Simulation summary

an O vacancy with added H near the interface of amorphous Al2O3 on β-Ga2O3(-201) (3.3 Å into the β-Ga2O3 from interface 1) was studied in HISS (remark: one site in one model; the passivant doesn't stay bonded at the defect; not checked against measurements), where its passivation reaction energy (negative if exothermic) exchanging atoms with H2 molecules (Fermi level at mid-gap of β-Ga2O3) equals -0.33 eV. Within hybrid DFT (HSE06), the H-decorated •Ge≡Ge_3 center in the near-interface region of a SiO$_2$/Ge(001) stack (z = 1.0 Å into Ge, with z = 0 at interface 2) (remark: one site in one model; a lower structure may be missing; not checked against measurements) is found to have a ΔE$_{pass}$ (molecular H$_2$ reference, E$_F$ at Ge midgap, negative if exothermic) of -0.42 eV. Within hybrid DFT (HSE06), a V_N–H complex near the Al$_2$O$_3$/Al$_{0.25}$Ga$_{0.75}$N(0001) interface (1.5 Å into the Al$_{0.25}$Ga$_{0.75}$N from its (0001) gallium-face interface with Al$_2$O$_3$ (interface 1)) (remark: one site in one model; the defect moves or rebonds away from this site; includes a wider rearrangement of the stack; an unsure charge correction; the passivant doesn't stay bonded at the defect; its depth differs with its charge; not checked against measurements) is found to have a passivation reaction energy relative to H$_2$ molecules, with the Fermi level at Al$_{0.25}$Ga$_{0.75}$N midgap (negative if exothermic) of 0.89 eV. missing O atom with H added, near the boundary of amorphous SiO$_2$ on amorphous InGaZnO$_4$ (model 2) (within non-crystalline InGaZnO$_4$, 6.6 Å from interface no. 1) was studied in hybrid DFT (HSE06) (remark: one site in one model; the defect moves or rebonds away from this site; a lower structure may be missing; the passivant doesn't stay bonded at the defect; an unsure charge correction; its depth differs with its charge; not checked against measurements), where its ΔE$_{pass}$ relative to H$_2$ molecules, E$_F$ at mid-gap of a-InGaZnO$_4$ (negative = exothermic) equals -1.63 eV. Within HISS, an O vacancy with added 2 H near the interface of amorphous HfO2 on amorphous InGaZnO4 (2.0 Å into the amorphous InGaZnO4 from interface 2) (remark: one site in one model; a nearby site is lower; a lower state of another sort isn't counted; a lower structure may be missing; the passivant doesn't stay bonded at the defect; not checked against measurements) is found to have a ΔE$_{pass}$ relative to H$_2$ molecules, E$_F$ at mid-gap of a-InGaZnO$_4$ (negative = exothermic) of -3.70 eV. Within hybrid DFT (HSE06), a V_O–2H complex near the o-Hf$_{0.5}$Zr$_{0.5}$O$_2$(100)/a-SiO$_2$ interface (within non-crystalline SiO$_2$, 1.9 Å from interface no. 1) (remark: one site in one model; the passivant doesn't stay bonded at the defect; not checked against measurements) is found to have a reaction energy for defect passivation by H$_2$ molecules (negative for exothermic), Fermi level at gap centre of orthorhombic-phase Hf$_{0.5}$Zr$_{0.5}$O$_2$ of -1.54 eV. Within HISS, S on Si's site with added H near the interface of SiO2 on Si0.75Ge0.25(001) strained to Si (3.9 Å into the Si0.75Ge0.25 from interface 1) (remark: one site in one model; not checked against measurements) is found to have a passivation reaction energy relative to H$_2$ molecules, with the Fermi level at Si$_{0.75}$Ge$_{0.25}$ midgap (negative if exothermic) of -0.66 eV. Within DFT (r2SCAN), the H-decorated V_Ga near the As-terminated interface of Al$_2$O$_3$ on In$_{0.5}$Ga$_{0.5}$As(001) (5.4 Å below the upper Al$_2$O$_3$/As-terminated In$_{0.5}$Ga$_{0.5}$As(001) interface (interface 1), in the In$_{0.5}$Ga$_{0.5}$As) (remark: one site in one model; the defect moves or rebonds away from this site; not checked against measurements) is found to have a passivation reaction energy relative to H$_2$ molecules, with the Fermi level at In$_{0.5}$Ga$_{0.5}$As midgap (negative if exothermic) of 0.05 eV. Within hybrid DFT (HSE06), an O vacancy with added 2 H near the interface of amorphous Al2O3 on ZnO(11-20) (distance from interface 1 into the ZnO: 0.5 Å) (remark: one site in one model; the passivant doesn't stay bonded at the defect; a nearby site is lower; a lower state of another sort isn't counted; not checked against measurements) is found to have a passivation reaction energy relative to H$_2$ molecules, with the Fermi level at ZnO midgap (negative if exothermic) of -2.12 eV. Within HISS, missing O atom with 2 H atoms added, near the boundary of amorphous ZrO$_2$ on amorphous Al$_2$O$_3$ (within non-crystalline Al$_2$O$_3$, 0.1 Å from interface no. 1) (remark: one site in one model; the defect moves or rebonds away from this site; a lower structure may be missing; the passivant doesn't stay bonded at the defect; its depth differs with its charge; not checked against measurements) is found to have a ΔE$_{pass}$ relative to H$_2$ molecules, E$_F$ at mid-gap of a-ZrO$_2$ (negative = exothermic) of -0.84 eV. Within hybrid DFT (HSE06), an O vacancy with added H near the interface of Hf0.5Zr0.5O2/SiO2 on Si(001) (0.1 Å into the amorphous Hf0.5Zr0.5O2 from interface 2, the first interface of SiO2 with Hf0.5Zr0.5O2) (remark: one site in one model; the defect moves or rebonds away from this site; includes a wider rearrangement of the stack; a lower structure may be missing; the passivant doesn't stay bonded at the defect; its depth differs with its charge; not checked against measurements) is found to have a ΔE$_{pass}$ (molecular H$_2$ reference, E$_F$ at Si midgap, negative if exothermic) of 0.37 eV. an O vacancy with added 2 H near the interface of Al-doped HfO2/SiO2 on Si(001) (0.5 Å into the amorphous SiO2 from interface 2, the first interface of SiO2 with HfO2) was studied in HISS (remark: one site in one model; not checked against measurements), where its ΔE$_{pass}$ (molecular H$_2$ reference, E$_F$ at Si midgap, negative if exothermic) equals -0.28 eV. Within HISS, a Ga vacancy decorated with H near the interface of an Al$_2$O$_3$ overlayer on GaN(0001) (0.8 Å into the GaN from its (0001) gallium-face interface with Al$_2$O$_3$ (interface 1)) (remark: one site in one model; not checked against measurements) is found to have a passivation reaction energy relative to H$_2$ molecules, with the Fermi level at GaN midgap (negative if exothermic) of -2.71 eV. Within hybrid DFT (HSE06), a Si vacancy with added 4 H near the interface of HfO2/SiO2 on Si0.75Ge0.25(001) strained to Si (3.1 Å below interface 1 on the Si$_{0.75}$Ge$_{0.25}$ side, top SiO$_2$/Si$_{0.75}$Ge$_{0.25}$(001) interface) (remark: one site in one model; the defect moves or rebonds away from this site; not checked against measurements) is found to have a passivation reaction energy relative to H$_2$ molecules, with the Fermi level at Si$_{0.75}$Ge$_{0.25}$ midgap (negative if exothermic) of -3.14 eV. C on Ga's site with added H near the interface of Si3N4 on the polar faces of GaN (0.5 Å into the GaN from its (0001) gallium-face interface with Si$_3$N$_4$ (interface 1)) was studied in hybrid DFT (HSE06) (remark: one site in one model; not checked against measurements), where its passivation reaction energy relative to H$_2$ molecules, with the Fermi level at GaN midgap (negative if exothermic) equals -1.16 eV. an N vacancy with added H near the interface of SiO$_2$ on the polar faces of GaN (5.9 Å into the GaN from its (000-1) nitrogen-face interface with SiO$_2$ (interface 2)) was studied in HISS (remark: one site in one model; the passivant doesn't stay bonded at the defect; not checked against measurements), where its passivation reaction energy relative to H$_2$ molecules, with the Fermi level at GaN midgap (negative if exothermic) equals 0.07 eV.